formula  symmetry  functional  remark  formation energy per atom [eV per atom]
trigonal AlNO$_4$  P3$_1$21  PBEsol  -  -1.12
trigonal In$_5$AlSb$_6$  P3m1  SCAN  doubtful: it includes the strain energy of another functional's geometry  -0.17
Cs4K2Mn2O5  C2/m  PBE+U  -  -1.50
Sn2Ge3Si3  P3m1  r2SCAN  -  0.10
AuBNCl  P3m1  rev-vdW-DF2  -  0.63
orthorhombic Hf$_3$ZrSe$_8$  Amm2  SevenNet-0 (machine-learned potential)  -  -1.15
tetragonal CdPbSe$_2$  P4mm  rVV10  -  -0.31
rhombohedral Zr$_5$C$_2$N$_3$  R$\bar{3}$m  PBE  doubtful: it includes the strain energy of another functional's geometry  -1.50
monoclinic GaInO$_3$  C2/m  PBEsol  -  -1.78
rhombohedral ZrMoN$_2$  R$\bar{3}$m  PBE  -  -0.94
trigonal NbMoCN  P3m1  PBEsol  doubtful: it includes the strain energy of another functional's geometry  -0.71
cubic Mo$_4$InSe$_8$  F$\bar{4}$3m  PET-OMat-S (machine-learned potential)  -  -0.57